Calculated properties

Calculations on I-precovered Rh(111) (3.0 I per nm²) with adsorbed CHCHCHC(CH)CHC (supercell area of 1.01 nm²) with r2SCAN+rVV10//rev-vdW-DF2 (remark: the same calculation in rev-vdW-DF2 missed its lab check on clean surfaces; the slab's lower magnetic state isn't used) yield a formation energy (against CH4(g) and H2(g)) of 8.08 eV and a change in adsorption energy from the clean surface (positive if weaker) of 0.84 eV.
Calculations on interstitial hydrogen in amorphous indium gallium zinc oxide (In:Ga:Zn = 1:3:2) (site-averaged, Fermi level at the conduction band minimum (n-type limit), ½H2 reference) with HSE06 (remark: a learned potential made the glass; not checked against measurements) yield a formation energy (charge +1) of -0.32 eV and a formation energy (charge -1, counting only the hydride at -1) of 0.88 eV.
Calculations on WHCl4 adsorbed on W(110) with r2SCAN+rVV10//rev-vdW-DF2 (remark: the same calculation in rev-vdW-DF2 missed its lab check; some starts fell apart, so it may be short-lived) yield a formation energy (against W(s), HCl(g) and H2(g)) of -6.14 eV.
Calculations on H_i near the SiO2/Si-strained Si0.75Ge0.25(001) interface (0.9 Å into the Si0.75Ge0.25 from interface 2, bonded to 2 Si at charge +1, bonded to 1 Si at charge -1, Fermi level at the VBM of Si0.75Ge0.25, against H2 molecules) with HSE06 (remark: one site in one model; not checked against measurements) yield a formation energy (charge +1) of 0.75 eV, a formation energy (charge 0) of 1.51 eV and a formation energy (charge -1) of 1.93 eV.
Calculations on CHNC(CH3)NC adsorbed on Ni(111) with rev-vdW-DF2 (remark: this method missed its lab check) yield a formation energy (against CH4(g), NH3(g) and H2(g)) of 5.11 eV.
Calculations on W(CH2) adsorbed on Si-terminated tetragonal WSi2(112) with optB88-vdW//rev-vdW-DF2 (remark: the same calculation in rev-vdW-DF2 missed its lab check) yield a formation energy (against W(s), CH4(g) and H2(g)) of 1.55 eV.
Calculations on MoO2(CH3)Cl on Mo(321) with RPBE//rev-vdW-DF2 (remark: the same calculation in rev-vdW-DF2 missed its lab check) yield a formation energy (against Mo(s), CH4(g), HCl(g), H2O(g) and H2(g)) of -2.74 eV.
With DD-PBE0, we obtain for N on O's site in amorphous In-Ga-Zn oxide (In:Ga:Zn = 4:1:1) (at an O site originally bonded to Ga at 1.82 Å, In at 2.11 Å, In at 2.17 Å, Fermi level at the conduction band minimum, against ½N2 and ½O2) (remark: a learned potential made the glass; not checked against measurements, and a related check on crystals missed; a single hole may be bound too weakly; one site in one model) a formation energy (charge 0) of 4.79 eV.
Calculations on Mo(NH3)Cp adsorbed on Mo/N-terminated β-Mo2N(001) with rev-vdW-DF2 (remark: this method missed its lab check) yield a formation energy (against Mo(s), CH4(g), NH3(g) and H2(g)) of 4.47 eV.
With DD-PBE0, we obtain for a-InGaZnO (In:Ga:Zn = 5:1:6) with one O atom replaced by N (at an O site with original Zn–O bonds of 2.02 and 2.03 Å and In–O bonds of 2.17 and 2.19 Å, E_F at the CBM, referenced to ½N2 and ½O2) (remark: a learned potential made the glass; not checked against measurements, and a related check on crystals missed; a single hole may be bound too weakly; one site in one model) a formation energy (charge 0) of 4.73 eV.
With HISS, we obtain for a-InGaZnO (In:Ga:Zn = 1:4:1) with one O atom replaced by F (site: O, original neighbors: Ga 1.85 Å, Ga 1.90 Å, Ga 2.13 Å, Zn 2.20 Å, Fermi level: CBM, reference states: ½F2 and ½O2) (remark: a learned potential made the glass; not checked against measurements; one site in one model) a formation energy (charge +1) of -0.11 eV and a formation energy (charge -1) of 0.59 eV.
With optB88-vdW//rev-vdW-DF2, we obtain for SiOC(CH3)(CHC(CH3)(O))* on Si-terminated IrSi(011) (b < a < c setting) (remark: the same calculation in rev-vdW-DF2 missed its lab check) a formation energy (against CH4(g), H2O(g), SiH4(g) and H2(g)) of 2.46 eV.
With rev-vdW-DF2, we obtain for SiCH3 adsorbed on θ-CuAl2(001) with Al termination (remark: this method missed its lab check) a formation energy (against CH4(g), SiH4(g) and H2(g)) of -0.09 eV.
Calculations on SiF/Ti5Si3(0001) with mixed Si/Ti termination with optB88-vdW//rev-vdW-DF2 (remark: the same calculation in rev-vdW-DF2 missed its lab check; the program warned about an electronic state) yield a formation energy (against HF(g), SiH4(g) and H2(g)) of -1.79 eV.
With r2SCAN, we obtain for a peroxide defect (q = +2) formed by hole self-trapping in amorphous In-Ga oxide with In:Ga = 2:1 (in the few-Å vicinity of a VBM O atom, initially threefold coordinated (Ga 1.82 Å, In 2.11 Å, In 2.25 Å), electron chemical potential at the CBM, w.r.t. the pristine film) (remark: a learned potential made the glass; not checked against measurements, and a related check on crystals missed; one site in one model) a formation energy (charge +2) of 2.69 eV.
With r2SCAN+rVV10//rev-vdW-DF2, we obtain for SiBrI adsorbed on Sc/Si-terminated ScSi(010) (axes c < a < b) (remark: the same calculation in rev-vdW-DF2 missed its lab check; some starts fell apart, so it may be short-lived) a formation energy (against HBr(g), SiH4(g), HI(g) and H2(g)) of -3.38 eV.